Computed values

Formula & Symmetry & System & Method & Remark & Ordinary R$_H$ at 295 K (H ∥ a, low-field limit, negative if electron-like) [×10⁻¹⁰ m³/C] & Ordinary Hall effect (OHE) coefficient in a weak b-axis magnetic field at 295 K (negative for electrons) [×10⁻¹⁰ m³/C] & Initial slope dρ_H/dB of the ordinary Hall resistivity at 295 K for B ∥ c (negative if electron-like) [×10⁻¹⁰ m³/C] & 295 K ordinary Hall coeff. (low field, avg. over directions, − for electrons, + for holes) [×10⁻¹⁰ m³/C] \\
\hline
CaRh$_2$B$_2$ & Fddd, #70 & structure optimized with r2SCAN, axes chosen so that c > b > a & PBEsol + Boltzmann transport with a constant relaxation time & the same calculation in r2SCAN missed its lab check on Hall coefficients for a constant mean free path & 15.2 & 3.03 & -7.09 & 3.73 \\